DFT results

## diamond (C), substitutional Co atom (CoC), charge 0, spin 1/2, about C2v symmetry, nucleus: C with 4 C at 1.52 to 1.56 Å, 2.48 Å from the atom with the most spin, mean of 4 alike
DFT-HSE06 results
A_iso(¹³C): -7.87 MHz
dipolar ¹³C hyperfine coupling constant T (A∥ = a_iso + 2T): 0.58 MHz
spin density integrated over the atom's Voronoi cell: -0.003 electrons
net s-electron spin within the atom's projector augmented-wave sphere: -0.001 electrons
atomic p spin population ρ_p (PAW sphere): -0.005 electrons

## zinc-blende SiC, Ir dopant on a Si site (IrSi), 3C polytype, charge 0, spin 1/2, about Cs symmetry, nucleus: C with 4 Si at 1.88 to 1.89 Å, 4.77 Å from the atom with the most spin, mean of 2 alike, the highest in isotropic coupling's size of 4 such
DD-PBE0 on HSE06 geometries results
remark: probably depends on the cell's size
A_iso(¹³C): 15.4 MHz
dipolar ¹³C hyperfine coupling constant T (A∥ = a_iso + 2T): 0.77 MHz
spin density integrated over the atom's Voronoi cell: 0.009 electrons